[LDA] a parallel bilayer of ZrSe2 on GaSe in AbbA AbC stacking, sites lettered from the bottom, anions in capitals, strained to a common lattice (remark: not checked against measurements): ΔE relative to the AbbA BcA configuration = 73.52 meV per unit cell, interlayer distance between facing atomic planes = 3.596 Å, potential step (top vacuum minus bottom vacuum) = -252.6 mV
[rev-vdW-DF2] parallel bilayer of CdI2-type CaCl2 on InSe in AbbA AbC stacking, sites labeled bottom to top, uppercase for anions and lowercase for cations, strained to the same lattice parameter (remark: not checked against measurements; sensitive to the choice of valence shells): ΔE relative to the AbbA BcA configuration = 64.03 meV per unit cell, interlayer distance between facing atomic planes = 3.773 Å
[r2SCAN+rVV10] a parallel bilayer of SnS2 on GaS with its upper layer shifted 5/6 of the cell's long diagonal from AbbA AbC stacking, sites lettered from the bottom, anions in capitals, strained to a common lattice, AbbA BcA is at 1/3 (remark: not checked against measurements): ΔE relative to the AbbA BcA configuration = 42.83 meV per unit cell, interlayer distance between facing atomic planes = 3.519 Å, potential step (top vacuum minus bottom vacuum) = -13.7 mV
[r2SCAN+rVV10] parallel bilayer of CdI2-type PbCl2 on InSe with its upper layer shifted 5/12 of the cell's long diagonal from AbbA AbC stacking, sites lettered from the bottom, anions in capitals, strained to a common lattice, AbbA BcA is at 1/3 (remark: not checked against measurements): ΔE relative to the AbbA BcA configuration = 9.40 meV per unit cell, interlayer distance between facing atomic planes = 3.103 Å, potential step (top vacuum minus bottom vacuum) = 72.0 mV
[r2SCAN+rVV10] parallel bilayer of SnSe2 on GaSe with its upper layer shifted 1/6 of the cell's long diagonal from AbbA AbC stacking, sites lettered from the bottom, anions in capitals, strained to a common lattice, AbbA BcA is at 1/3 (remark: not checked against measurements): ΔE relative to the AbbA BcA configuration = 44.93 meV per unit cell, interlayer distance between facing atomic planes = 3.614 Å, potential step (top vacuum minus bottom vacuum) = -47.6 mV
[optB86b-vdW] monolayer PtSe2 on monolayer GaSe (parallel, AbbA CaB stacking), sites labeled bottom to top, uppercase for anions and lowercase for cations, strained to the same lattice parameter (remark: not checked against measurements; sensitive to the choice of valence shells): ΔE relative to the AbbA BcA configuration = -1.18 meV per unit cell, interlayer distance between facing atomic planes = 3.063 Å